{"formula": "AlAuTeSe", "sg": "#99", "case": "at p = 8 GPa", "xc": "MACE-MPA-0 (machine-learned potential)", "volume per atom [Å³/atom]": 21.0}
{"formula": "zircon-type ytterbium arsenate", "case": "+3% [001] uniaxial strain, lateral dimensions fixed", "xc": "HSE06", "mean NN distance [Å]": 1.791, "shortest bond length from Yb to its first coordination sphere [Å]": 2.257, "maximum first-shell bond length around ytterbium [Å]": 2.434}
{"formula": "ZnCd2S2Se", "sg": "#156", "case": "at p = 6 GPa", "xc": "PBEsol", "lattice parameter along the a axis [Å]": 3.924, "length of lattice vector c [Å]": 9.875, "D_calc [g/cm3]": 5.464, "mean NN distance [Å]": 2.392, "shortest bond length from Zn to its first coordination sphere [Å]": 2.343, "maximum first-shell bond length around zinc [Å]": 2.373}
{"formula": "Ge2STe", "sg": "R3m", "case": "+0.75% biaxial strain in the (0001) plane", "xc": "optB86b-vdW", "volume per atom [Å³/atom]": 23.9}
{"formula": "Sc2MnTeO8", "sg": "Cmmm", "case": "spins alternating (001) planes", "xc": "r2SCAN", "magnetization M [μB/atom]": 0.00}
{"formula": "PbMn4Se2Te3", "sg": "I-4m2", "xc": "PBEsol+DMFT", "largest persistent d-electron local moment in the paramagnet [Bohr magnetons]": 4.819, "highest instantaneous on-site magnetic moment of the d electrons [Bohr magnetons]": 4.838}
{"formula": "SnS (tin monosulfide)", "sg": "#194", "lab value": "SnS (Pnma): density = 5.08 g/cm³ (288 to 298 K)", "xc": "PBEsol", "D_calc [g/cm3]": 5.271, "mean NN distance [Å]": 2.888, "lattice parameter along the a axis [Å]": 3.874, "length of lattice vector c [Å]": 7.309, "d_min(Sn–any atom) [Å]": 2.888}
{"formula": "Ga6NAs5", "sg": "#156", "xc": "PET-OMat-S (machine-learned potential)", "wavenumber of the lowest-lying optical phonon at the Brillouin zone centre (negative if imaginary) [cm⁻¹]": 36.48}
{"formula": "27H-silicon carbide", "case": "under biaxial strain of -0.5% in the (0001) plane", "lab value": "unstrained SiC (phase not stated): band gap = 2.99 eV (indirect)", "xc": "HSE06", "calculated band gap E_g [eV]": 2.84}
{"formula": "C7H4NiO2S7", "sg": "#15", "case": "at p = 2 GPa", "xc": "TASK", "remark": "doubtful", "m_h* (harmonic average over directions) [m_e]": 4.550}
{"formula": "chalcopyrite copper indium telluride", "case": "-2.25% uniaxial strain parallel to [001]", "lab value": "unstrained CuInTe2 (chalcopyrite, I-42d): band gap = 0.95 eV (298 K)", "xc": "PBEsol", "remark": "doubtful: the gap is so narrow that the bands may be crossed or inverted", "calculated band gap E_g [eV]": 0.04}
{"formula": "Y2Ni3MnGe4", "sg": "P-4m2", "case": "-0.8% biaxial strain in the (001) plane", "xc": "PBEsol", "volume per atom [Å³/atom]": 15.6}
{"formula": "C4H8N2O2Te", "sg": "#2", "xc": "GW (G₀W₀@r²SCAN)", "calculated band gap E_g [eV]": 4.49}
{"formula": "Ge3AsO4F3", "sg": "#146", "xc": "optPBE-vdW", "ΔH_f [eV atom⁻¹]": -1.68}
{"formula": "AlMo4GeC2", "sg": "#187", "xc": "LDA", "remark": "doubtful: it includes the strain energy of another functional's geometry", "ΔH_f [eV atom⁻¹]": -0.17}
{"formula": "MoY3O6", "sg": "#148", "case": "under biaxial strain of +3% in the (10-10) plane", "xc": "r2SCAN", "remark": "doubtful: a missing or small moment may come from starting with too little spin, or none", "length of lattice vector c [Å]": 9.699, "D_calc [g/cm3]": 5.645, "mean NN distance [Å]": 2.137, "shortest bond length from Mo to its first coordination sphere [Å]": 1.929, "maximum first-shell bond length around molybdenum [Å]": 2.229, "lattice strain perpendicular to the (10-10) planes [%]": -3.387}
{"formula": "Co3BSbO7", "sg": "Cm", "xc": "PBE+U", "maximum site-projected spin moment [Bohr magnetons]": 2.720}
{"formula": "AuPd2V", "sg": "#63", "xc": "MS-B86bl", "remark": "not the ground state; doubtful: it includes the strain energy of another functional's geometry", "structural energy difference relative to the P4/mmm form [meV atom⁻¹]": -26.03}
{"formula": "TiCr2MnSe6", "sg": "#146", "xc": "PBEsol", "volume per atom [Å³/atom]": 18.9}
{"formula": "Ti2TaVN2", "sg": "P4mm", "xc": "HSE06", "remark": "doubtful: it includes the strain energy of another functional's geometry", "ΔH_f [eV atom⁻¹]": -1.26}
{"formula": "Cd4SeSPo2", "sg": "#40", "xc": "HSE06", "energy relative to the ordered I-4 structure [meV atom⁻¹]": 10.97}
{"formula": "NbCu3Se3Te", "sg": "#160", "xc": "HSE06+BSE", "E_b (lowest direct exciton) [eV]": 0.335}
{"formula": "Pd8Mn", "sg": "#139", "case": "under biaxial strain of -1.5% in the (110) plane", "xc": "r2SCAN", "magnetization M [μB/atom]": 0.74}
{"formula": "Sn2MgO3", "sg": "#99", "xc": "M06-SX", "calculated band gap E_g [eV]": 1.78}